MACE-MPA-0 (machine-learned potential) run on Ti3Ni5 (Cmmm) (remark: doubtful: it relaxed to a cell whose proportions differ from the given one's by over 8%) finished: min. optical phonon freq. at Γ (imag. as negative) = 63.49 cm^-1
PET-OMat-S (machine-learned potential) run on TiNi4Pt5 (P4/mmm) finished: G_Hill = 79.50 GPa, Hill Young's modulus E_H = 211.1 GPa, elastic constant C11 = 315.8 GPa, elastic constant C12 = 137.3 GPa, elastic constant C13 = 167.3 GPa, elastic constant C33 = 264.4 GPa
SG4 run on CuIn3Sb2S2 (P-4m2) finished: volume = 26.9 Å³/atom
SevenNet-0 (machine-learned potential) run on Al2Ru (P4/mmm) finished: volume = 16.7 Å³/atom
rVV10 run on C22H24S2 (P-1) finished: theoretical minimum direct energy gap = 2.550 eV
SOGGA run on Nb5Mo3 (P4/mmm) finished: volume = 16.4 Å³/atom
HSE06 run on K4CuCl5 (R3m) finished: volume = 37.9 Å³/atom
PET-OMAD-S (machine-learned potential) run on Ti3VC2N2 (R-3m) finished: K_0 = 274 GPa
PBEsol run on IrAsF6 (R-3) finished: formation energy per atom = -1.58 eV atom⁻¹
HSE06 run on Bi3GaS3Te3 (Pm), (001) plane strained biaxially by +2.4% finished: strong-absorption edge at α = 10 × 10⁴ cm⁻¹ = 2.059 eV, R at 589 nm = 43.01 %, real part of the complex refractive index at 589 nm = 4.751, Im(ñ) at 589 nm = 0.523, real part of the complex refractive index at 193 nm = 0.930, Im(ñ) at 193 nm = 1.751
PBEsol run on BaN6 (P2_1/m) finished: G_Hill = 12.71 GPa, Hill Young's modulus E_H = 34.38 GPa, Voigt-Reuss-Hill Poisson ratio ν_VRH = 0.353, longitudinal sound velocity v_l (polycrystalline) = 4.096 km/s, speed of sound (shear waves, polycrystal) = 1.954 km/s
HSEsol run on Ru3CoNiAl5 (P4mm), at p = 8 GPa finished: theoretical E_g = 0.00 eV
OFR2 run on BaGe2 (P6/mmm) (remark: doubtful) finished: average v_F = 5.141 10⁵ m/s
r2SCAN+SOC run on Sr4CaZn (P4/mmm), -2.4% biaxial strain in the (001) plane finished: density of states N(E) averaged over approximately E_F ± 0.2 eV = 1.145 states/eV per atom, E(ε) − E(0) = 4.715 meV per atom, avg. in-plane stress (+ = tension) = -0.753 GPa
WC run on Au2HgGeS4 (Pmn2_1) (remark: doubtful) finished: hole eff. mass (directional harmonic avg.) = 0.800 m₀
PBEsol run on Ti3Co3RuAl (C222_1), applied [100]–[010] shear of +4.5% finished: density of states N(E) averaged over approximately E_F ± 0.4 eV = 0.792 states/eV per atom, electron spin polarization in an energy window around E_F = 19.48 %, largest local magnetic moment (spin contribution) = 0.689 μ_B, E(ε) − E(0) = 7.644 meV per atom, shear stress component = 4.235 GPa
rVV10 run on SbCl5 (P2_1/c), at p = 4 GPa (remark: without LO-TO splitting) finished: highest-frequency Γ mode without LO–TO splitting = 367 cm^-1
EAM (force field) run on Au7Cu (Fmmm) finished: volume = 16.4 Å³/atom
HISS run on Ni3PtAu2Cu9 (Cm) finished: density of states N(E) averaged over approximately E_F ± 0.4 eV = 0.227 states/eV per atom, electron spin polarization in an energy window around E_F = -3.13 %, largest local magnetic moment (spin contribution) = 0.979 μ_B
r2SCAN run on GaGeP (P3m1) finished: density ρ = 4.541 g/cm^3, mean nearest-neighbour (NN) spacing = 2.367 Å, lattice parameter a = 3.908 Å, lattice constant c = 9.586 Å, Ga-site bond length averaged over the 4 nearest neighbours = 2.393 Å
r2SCAN run on KAgPtF6 (P312), ε_biax = +2% in the (0001) plane, all other strains zero finished: strong-absorption edge at α = 10 × 10⁴ cm⁻¹ = 2.558 eV, R at 589 nm = 7.181 %, real part of the complex refractive index at 589 nm = 1.732, Im(ñ) at 589 nm = 0.000, real part of the complex refractive index at 193 nm = 1.502, Im(ñ) at 193 nm = 0.395
HSE06 run on TlAgMnSnCl6 (R3) finished: magnetic moment = 0.50 μB/atom
HSE06 run on SrAuSe2 (C2/m) finished: volume = 28.1 Å³/atom
r2SCAN run on Pb2CrWO6 (Fm-3m) finished: formation energy per atom = -1.89 eV atom⁻¹
SG4 run on Y4SeTe5 (C2/m), (010) plane strained biaxially by +1.2% finished: density of states N(E) averaged over approximately E_F ± 0.2 eV = 0.158 states/eV per atom
SOGGA run on Mg3Pd4Ga2 (P-3m1), (0001) plane strained biaxially by +2.4% finished: density of states N(E) averaged over approximately E_F ± 0.2 eV = 0.371 states/eV per atom, avg. in-plane stress (+ = tension) = 5.444 GPa
HSE06 run on Re4Fe2PtPd3 (P4mm) finished: magnetic moment = 0.52 μB/atom
SevenNet-0 (machine-learned potential) run on Ca5Au4In (P4/mmm) (remark: without LO-TO splitting) finished: highest-frequency Γ mode without LO–TO splitting = 166 cm^-1
HSE06+D3(BJ) run on SnSeS (P3m1) (remark: doubtful: it includes the strain energy of another functional's geometry) finished: formation energy per atom = -0.50 eV atom⁻¹
r2SCAN+D3(BJ) run on C2H12Al2N2 (P2_1/c) finished: hole eff. mass (directional harmonic avg.) = 1.729 m₀
r2SCAN run on Ti5TaSb2 (P-4m2), +2% strain applied along the [001] axis finished: lattice parameter a = 5.176 Å, lattice constant c = 5.351 Å, density ρ = 7.689 g/cm^3, mean nearest-neighbour (NN) spacing = 2.663 Å, d_min(Ti–first shell) = 2.545 Å, longest Ti bond length in the first coordination shell = 3.370 Å
PBE+U run on RbMnPO4 (P2_1) finished: formation energy per atom = -2.60 eV atom⁻¹